{"formula": "HfZrS₂Se₂", "sg": "P3̄m1, no. 164", "case": "hafnium-site vanadium, site fraction 1/4", "xc": "r2SCAN+D3(BJ)", "lattice constant a [Å]": 3.663, "lattice constant c [Å]": 11.96, "mean distance from the doped site to its 6 nearest neighbours [Å]": 2.458, "change in volume per atom [%]": -2.935}
{"formula": "MgCu2-type BaRh₂", "case": "V_Rh[0], 24-atom cell, Ba-rich growth conditions", "xc": "PET-OMat-S (machine-learned potential)", "formation energy [eV]": 0.48}
{"formula": "Hf₅CPN₃", "sg": "Cm, no. 8", "xc": "PET-OMat-S (machine-learned potential)", "volume [Å³ per atom]": 13.1}
{"formula": "TiAsCl", "sg": "P3m1", "case": "sheet, 3 layers", "xc": "r2SCAN+rVV10", "remark": "doubtful", "ionization energy [eV]": 4.98}
{"formula": "Sb₂Cl₃I₃", "sg": "P31m, no. 157", "xc": "revPBE+D3(BJ)", "calculated smallest direct gap [eV]": 2.272}
{"formula": "PdNiGeSi", "sg": "Pmn2₁, no. 31", "xc": "SevenNet-l3i5 (machine-learned potential)", "lowest optical phonon at the zone centre (negative if imaginary) [cm⁻¹]": 77.80}
{"formula": "Cd2Hg3SeTe4", "sg": "Imm2", "case": "(100) surface, 9.1 Å film", "xc": "HSE06", "ionization energy [eV]": 5.58}
{"formula": "BP (boron monophosphide)", "sg": "P6₃/mmc, no. 194", "case": "freestanding sheet, layer count 1", "xc": "r2SCAN", "ionization energy [eV]": 5.27}
{"formula": "yttrium scandium gallium nitride (YScGa₄N₆)", "sg": "Cm, no. 8", "case": "C_N (site 3 of 4), 16.7% C doping", "xc": "AM05", "remark": "doubtful", "net spin moment of the cell [μB]": 0.248, "largest spin moment on one atom [μB]": 0.127}
{"formula": "Pd2GeSi", "sg": "P4/mmm", "case": "(110) surface, 6.5 Å film", "xc": "PBE", "surface energy [J/m²]": 0.63}
{"formula": "Pd₃Pt₂NiSi₂Ge", "sg": "Pm, no. 6", "xc": "MACE-MPA-0 (machine-learned potential)", "bulk modulus [GPa]": 174}
{"formula": "A7 elemental antimony", "case": "(112̄0)-oriented surface, slab thickness = 6.6 Å", "xc": "PBE", "ionization energy [eV]": 4.69}
{"formula": "Mg₂CdSe₂S", "sg": "Cmc2₁, no. 36", "case": "As_Se, 25% As doping", "xc": "r2SCAN+rVV10", "net spin moment of the cell [μB]": 1, "largest spin moment on one atom [μB]": 0.329}
{"formula": "löllingite-type ruthenium diarsenide", "case": "Mn_Ru, site fraction 1/8", "xc": "PBEsol", "substitution energy [eV]": 0.63}
{"formula": "BN", "sg": "P-6m2", "case": "sheet, 3 layers", "xc": "rev-vdW-DF2", "lowest optical phonon at the zone centre (negative if imaginary) [cm⁻¹]": 20.58}
{"formula": "Heusler LuCu₂In", "case": "(110)-oriented surface, slab thickness = 7.0 Å", "xc": "PBE", "work function [eV]": 3.93}
{"formula": "GeSb₂Se₂Te₂", "sg": "R3̄m, no. 166", "xc": "r2SCAN+rVV10", "density of states within about 0.2 eV of the Fermi level [states/eV per atom]": 0.114}
{"formula": "MnP-type molybdenum monoarsenide", "sg": "Pnma, no. 62", "xc": "WC", "density of states within about 0.2 eV of the Fermi level [states/eV per atom]": 0.579}
{"formula": "arsenopyrite-type RuSbS", "xc": "LDA", "calculated band gap [eV]": 0.90}
{"formula": "Mo₃Se₂S₄", "case": "freestanding sheet", "xc": "HSE06", "calculated widest gap near the Fermi level [eV]": 2.140, "calculated gap between filled and empty levels [eV]": 2.140}
{"formula": "LaIrGe3", "sg": "I4mm", "case": "neutral Ir-on-Ge antisite (4-fold site), 25-atom cell", "xc": "TPSS", "density of states within about 0.4 eV of the Fermi level [states/eV per atom]": 0.346}
{"formula": "Rh-Pb compound RhPb₂", "sg": "I4/mcm, no. 140", "case": "(101)-oriented surface, slab thickness = 4.4 Å", "xc": "r2SCAN", "surface energy [J/m²]": 0.64}
{"formula": "CsRbLiInCl₆", "sg": "F4̄3m, no. 216", "case": "Ge_In, site fraction 1/4", "xc": "PBEsol", "remark": "doubtful", "net spin moment of the cell [μB]": 0.997}
{"formula": "BaTiO₃ (barium titanium oxide)", "sg": "Pm3̄m, no. 221", "case": "Ni_Ti, site fraction 1/8", "xc": "LDA", "substitution energy [eV]": 8.65}
{"formula": "cesium silver chloride (CsAgCl₂)", "sg": "P4/mmm, no. 123", "xc": "PBE+D3(BJ)", "remark": "doubtful: it includes the strain energy of another functional's geometry", "energy of mixing from CsCl and AgCl in the Fm-3m structure [meV/atom]": 264.7}
{"formula": "LaAgPbSb", "sg": "P4/nmm", "case": "Au substituting for Ag, 1 in 8", "xc": "PBE", "density of states within about 0.4 eV of the Fermi level [states/eV per atom]": 0.575}
{"formula": "Ba₂FeTaO₆ (barium iron tantalate)", "sg": "P4/mmm, no. 123", "case": "V_O[0] (next to 2 Ta), simulation box of 30 atoms", "xc": "PBE", "remark": "not the ground state", "mean outward shift of the defect site's first shell of neighbours [Å]": 0.000, "largest shift of a host atom [Å]": 2.561}
{"formula": "Ta-Zr-Nb-Sn compound Ta₃Zr₂NbSn₂", "sg": "Pm, no. 6", "xc": "LAK", "calculated band gap [eV]": 0.00}
{"formula": "LaYScAlO6", "sg": "R3", "xc": "PBE", "density [g/cm³]": 5.458, "mean distance to the nearest neighbour [Å]": 2.027, "lattice constant a [Å]": 5.563, "lattice constant c [Å]": 13.48, "mean distance from La to its 3 nearest neighbours [Å]": 2.370, "mean distance from Y to its 3 nearest neighbours [Å]": 2.277}
{"formula": "WNbO4", "sg": "Cmmm", "case": "(010) surface, 14.1 Å film", "xc": "PBE", "work function [eV]": 4.79}
{"formula": "titanium chromium molybdenum nitride (TiCr₂Mo₃N₆)", "sg": "P3̄1m, no. 162", "xc": "revTPSS", "magnetic moment [μB per atom]": 0.22}
{"formula": "InTe (indium(II) telluride)", "sg": "P6₃/mmc, no. 194", "case": "freestanding sheet, 3 ML", "xc": "PBE+D3", "ionization energy [eV]": 4.93}